Q: What does GFN1-xTB (tight binding) give for triclinic GeSnSi4N8 (space group P1) (under uniaxial strain of -2.4% in the [100] direction)?
A: The calculated band gap is 2.23 eV.

Q: What does SevenNet-0 (machine-learned potential) give for Nb2SnO6 (space group P-3m1)?
A: The lowest optical phonon at the zone centre (negative if imaginary) is 13.61 cm⁻¹.

Experiment gives HfO2 (monoclinic, P21/c) a formation enthalpy of -1144.7 kJ/mol (298 K).
Q: What does DFT-PBEsol give for monoclinic HfO2 (space group C2/m)?
A: The formation energy is -3.60 eV per atom.

Q: What does DFT (r2SCAN) give for WNbO4 (space group Cmmm) (on the lattice of WTiO4)?
A: The density of states within about 0.2 eV of the Fermi level is 0.490 states/eV per atom.

Experimentally, W2C (phase not stated) has a density of 17.15 g/cm³ (given as specific gravity).
Task: estimate the DFT-PBEsol result for W2C (space group Pnnm).
Answer: density 17.10 g/cm³, mean distance to the nearest neighbour 2.104 Å, lattice constant a 4.680 Å, lattice constant b 5.237 Å, lattice constant c 3.008 Å and shortest distance from W to another atom 2.104 Å

Q: What does DFT-PBEsol give for monoclinic GeSi2O6 (space group C2) (cell parameters taken from SnSi2O6) (remark: doubtful)?
A: The mean distance from the Ge site to its 4 nearest neighbours is 1.764 Å.

Task: estimate the HSE06@PBE result for cubic Ag2SnCl6 (space group Fm-3m).
Answer: calculated band gap 2.87 eV

Task: estimate the rev-vdW-DF2 result for MoTeSe (space group P3m1) (remark: doubtful).
Answer: density of states within about 0.2 eV of the Fermi level 0.322 states/eV per atom